Calculations on the point defect Nb$_{Zr}$ in TiZrBa$_2$O$_6$ (P4mm) (1 in 4) with DD-PBE0 yield a theoretical gap between filled and empty levels of 0.000 eV.
With DFT-PBEsol, we obtain for the point defect Co$_{Pt}$ in PtFeSb$_6$ (C2/m) (1 in 4) (remark: doubtful: the moment doesn't fit the electron count, so bands are partly filled on this k-mesh) a theoretical gap between filled and empty levels of 0.000 eV.
With DFT (LDA), we obtain for the neutral point defect V$_{Hg}$ (site 4 of 5) in Hg$_5$CdSTe$_5$ (Cm) (36-atom cell) a theoretical gap between filled and empty levels of 0.000 eV.
Calculations on the point defect Lu$_{Ba}$ in NiAs-type BaO (12.5% Lu) with LAK yield a theoretical gap between filled and empty levels of 0.000 eV.